DFT results

Q: What does DFT (r2SCAN) give for Nb5Si3B (space group P63/mcm)?
A: The elastic modulus c11 is 409 GPa, the elastic modulus c12 is 125 GPa, the elastic modulus c13 is 121 GPa, the elastic modulus c33 is 366 GPa and the elastic modulus c44 is 134 GPa.

Q: What does DFT (r2SCAN) give for Ca3In2Ga2 (space group C2/m)?
A: The elastic modulus c46 is 3.5 GPa.

Task: estimate the r²SCAN+rVV10 result for C14H18Br2I2N2 (space group P-1).
Answer: elastic modulus c44 10.2 GPa, elastic modulus c55 3.1 GPa, elastic modulus c66 6.4 GPa, elastic modulus c14 -1.4 GPa, elastic modulus c15 -1.6 GPa and elastic modulus c16 0.8 GPa

Q: What does DFT (r2SCAN) give for Sr2Ag3 (space group Cmcm)?
A: The elastic modulus c11 is 40.6 GPa, the elastic modulus c12 is 24.5 GPa, the elastic modulus c13 is 26.7 GPa, the elastic modulus c22 is 54.3 GPa, the elastic modulus c23 is 34.1 GPa and the elastic modulus c33 is 60.8 GPa.

Task: estimate the DFT (r2SCAN) result for CaY2Au6 (space group P6/mmm).
Answer: elastic modulus c11 153 GPa, elastic modulus c12 145 GPa, elastic modulus c13 51.1 GPa, elastic modulus c33 86.7 GPa and elastic modulus c44 19.4 GPa

Task: estimate the r²SCAN+rVV10 result for Bi4(P2Se6)3 (space group P-1).
Answer: elastic modulus c11 46.7 GPa, elastic modulus c12 16.2 GPa, elastic modulus c13 13.9 GPa, elastic modulus c22 47.7 GPa, elastic modulus c23 9.5 GPa and elastic modulus c33 46.2 GPa

Q: What does DFT (r2SCAN) give for Nb5Cu4Ge4 (space group I4/m)?
A: The elastic modulus c11 is 274 GPa, the elastic modulus c12 is 143 GPa, the elastic modulus c13 is 130 GPa, the elastic modulus c33 is 278 GPa, the elastic modulus c44 is 114 GPa and the elastic modulus c66 is 89.2 GPa.

Task: estimate the r²SCAN+U result for SrFe2(P2O7)2 (space group P-1).
Answer: elastic modulus c11 154 GPa, elastic modulus c12 50.3 GPa, elastic modulus c13 47.6 GPa, elastic modulus c22 187 GPa, elastic modulus c23 50.3 GPa and elastic modulus c33 116 GPa

Task: estimate the DFT (r2SCAN) result for Mg2ZnAs2 (space group Ibam).
Answer: elastic modulus c11 102 GPa, elastic modulus c12 46.3 GPa, elastic modulus c13 40.1 GPa, elastic modulus c22 86.9 GPa, elastic modulus c23 63.9 GPa and elastic modulus c33 91.2 GPa

Q: What does r²SCAN+rVV10 give for SnC2O4 (space group C2/c)?
A: The elastic modulus c11 is 55.5 GPa, the elastic modulus c12 is 15.8 GPa, the elastic modulus c13 is 9.6 GPa, the elastic modulus c22 is 25.8 GPa, the elastic modulus c23 is 14.5 GPa and the elastic modulus c33 is 39.5 GPa.

Task: estimate the DFT (r2SCAN) result for Ti3Ni5P4 (space group Pm).
Answer: elastic modulus c46 -6.5 GPa

Q: What does DFT (r2SCAN) give for Ni5ZnP (space group P4/mmm)?
A: The elastic modulus c11 is 282 GPa, the elastic modulus c12 is 164 GPa, the elastic modulus c13 is 158 GPa, the elastic modulus c33 is 272 GPa, the elastic modulus c44 is 104 GPa and the elastic modulus c66 is 111 GPa.